| formula | space group | case | functional | remark | result |
|---|---|---|---|---|---|
| NbMoS₂Se₂ | R3m, no. 160 | - | PBE+D3(BJ) | - | energy of formation -0.91 eV/atom |
| Fe₃CoB₄ | Pm, no. 6 | +2% [001] uniaxial strain, lateral dimensions fixed | PBEsol | - | net moment 0.42 μB/atom |
| Ta₂VMoC₂ | P3m1, no. 156 | - | WC | - | density of states within about 0.2 eV of the Fermi level 0.433 states/eV per atom |
| Mo₂VReS₈ | P6̄m2, no. 187 | biaxially strained by +2% in the (0001) plane, cell otherwise fixed | PBE+D3(BJ) | - | mean distance to the nearest neighbour 2.395 Å; shortest distance from S to its first shell of neighbours 2.363 Å; longest distance from S to its first shell of neighbours 2.418 Å |
| HfMoS₄ | P6̄m2, no. 187 | - | PBEsol | doubtful: it includes the strain energy of another functional's geometry | energy of formation -1.11 eV/atom |
| ordered Hf₀.₅Ti₀.₅C | P4/mmm, no. 123 | - | PBEsol | - | lattice constant a 3.166 Å; lattice constant c 4.461 Å; density 9.300 g/cm³; mean distance to the nearest neighbour 2.231 Å |
| Pb4SSe2Te | C2/m | +1% uniaxial strain along [010] | PBE | - | mean electron mass 0.12 m_e |
| V₄Mn₃AgO₁₂ | C2/m, no. 12 | - | PBE+U | - | energy of formation -2.15 eV/atom |
| Au₄Co₂Pd₃Sb₃ | P3m1, no. 156 | - | vdW-DF | - | net moment 0.28 μB/atom |
| CuSbTe₂ | R3m, no. 160 | - | LDA | - | energy of formation 0.15 eV/atom |
| ordered Sn₀.₁Ge₀.₉ | Imm2, no. 44 | under 2 GPa | PBEsol | - | longest distance from Sn to its first shell of neighbours 2.605 Å; change in volume -2.860 % |
| TaZrCN | P3m1, no. 156 | under uniaxial strain of +1.2% in the [11̄00] direction | WC | - | density of states within about 0.2 eV of the Fermi level 0.719 states/eV per atom; mean Fermi velocity 2.954 10⁵ m/s |
| TaNbVN₃ | P3m1, no. 156 | +3.6% (0001) biaxial strain | PBE | - | strain normal to the (0001) plane -1.069 % |
| Sb₂Ge₃O₉ | - | free-standing 2D crystal, in-plane uniaxial ε = +1%, ⊥ shortest lattice translation | r2SCAN | - | energy relative to the unstrained cell 0.193 meV/atom; uniaxial stress, positive in tension 0.228 N/m |
| SnCdS₂ | P4mm, no. 99 | under 1 GPa | rev-vdW-DF2 | - | volume 23.3 Å³/atom |
| HfGeO₄ | Cmmm, no. 65 | with the lattice vectors of TiGeO₄ | LDA | - | calculated smallest direct gap 1.939 eV |